First-principles data

decomposition of surface-bound MoF₆ to surface-bound MoF₅ and fluorine adatom on Mo(110) by harmonic transition-state theory on optB88-vdW//rev-vdW-DF2 (remark: the same calculation in rev-vdW-DF2 missed its lab check on barriers; an adsorbed state has a lower form, perhaps behind a barrier; the saddle is mainly another motion than the bond's breaking) → log10 of the forward rate constant in s⁻¹ (200 °C) 6.7, log10 of the forward rate constant in s⁻¹ (300 °C) 7.8, log10 of the forward rate constant in s⁻¹ (400 °C) 8.6